| formula | symmetry | case | method | result |
|---|---|---|---|---|
| monoclinic In2Ga2ZnCuO8 | Pm | +2% uniaxial deformation along [010], cell otherwise fixed | HSE06 | theoretical band gap 1.9 eV |
| MnFe8Co3Pd4 | P4mm | - | PBEsol+SOC | theoretical band gap 0.0 eV |
| tetragonal CsNaOsO4 | I-4 | - | r2SCAN | volume 23 Å³ per atom |
| monoclinic Li3NbS2Se2 | Cc | 53% unlike-species pairs, Cc ordering | MACE-MPA-0+D3(BJ) (machine-learned potential) | energy of formation -1.1 eV per atom |
| tetragonal Co4Ni5 | I4/mmm | - | PBEsol+DMFT | largest lasting moment of a d shell in the paramagnet 0.967 μB; largest instantaneous moment of a d shell 1.658 μB; mass enhancement of the quasiparticles 2.357 |
| rhombohedral Sc4PtNi2Ga | R-3m | - | HSE06 | theoretical band gap 0.0 eV |
| trigonal MgPb3Sn2Se6 | P3m1 | +2% uniaxial deformation along [11-20], cell otherwise fixed | PBEsol | energy relative to the unstrained cell 2.835 meV/atom; uniaxial stress, positive in tension 1.718 GPa |
| tetragonal Ta2CrCo | P4/mmm | - | RPA@r2SCAN | energy of formation -0.1 eV per atom |
| Au2ZnSiSe2Te2 | C2 | - | PBEsol | density 7.245 g/cm³; mean distance to the nearest neighbour 2.444 Å; lattice constant a 13.43 Å; lattice constant b 5.919 Å; lattice constant c 5.675 Å; β of the conventional cell 113.8 ° |
| tetragonal Sr2Ca2AsBiO | I4mm | - | r2SCAN | theoretical band gap 1.3 eV |
| orthorhombic SiS2 | - | biaxially strained by -1.5% in the (010) plane | HSE06+D3 | theoretical smallest direct gap 4.498 eV; median energy of the optical transitions 8.856 eV; energy relative to the unstrained cell 2.630 meV/atom; mean in-plane stress, positive in tension -1.037 GPa |
| monoclinic C4H7BrINS2 | Cc | - | r2SCAN | mean electron mass 4.92 electron masses |
| orthorhombic Ba3C | Cmme | - | r2SCAN+SOC | density of states within about 0.2 eV of the Fermi level 1.371 states/eV per atom |
| monoclinic Te2SeSO8 | Cm | uniaxial [100] strain of -0.8% | r2SCAN | hole mass (harmonic mean over directions) 3.436 m_e; energy relative to the unstrained cell 0.420 meV/atom; uniaxial stress, positive in tension -0.716 GPa |
| tetragonal GdMnRuGe2 | I-4m2 | biaxially strained by +3% in the (001) plane | PBEsol | net moment 0.9 μB per atom |
| trigonal GaB2N2P | P3m1 | - | r2SCAN | hole mass (harmonic mean over directions) 0.370 m_e |
| orthorhombic VMnIrRh | Pmmm | biaxially strained by +1.5% in the (001) plane | LDA | volume 13 Å³ per atom |
| γ-Ge3N4 | - | - | PBEsol+D3 | theoretical smallest direct gap 2.153 eV |
| Cd6SnSSe6 | R3m | - | r2SCAN | energy of formation -0.6 eV per atom |
| trigonal GaAl5As4Sb2 | P3m1 | +1.8% [0001]/[1-100] shear strain | HSE06 | theoretical band gap 0.6 eV |
| rhombohedral Sn3ZnS4 | R-3m | - | PBEsol | volume 22 Å³ per atom |
| Na2HgMnCl6 | R3 | - | PET-OMat-S (machine-learned potential) | bulk modulus 30 GPa |
| SbInO3 | Cm | - | r2SCAN | theoretical smallest direct gap 4.113 eV |
| trigonal CoRh | P-3m1 | - | PBEsol | density of states within about 0.2 eV of the Fermi level 1.235 states/eV per atom; mean Fermi velocity 3.191 10⁵ m/s; spin polarisation near the Fermi level 12.53 %; largest spin moment on one atom 1.656 μB |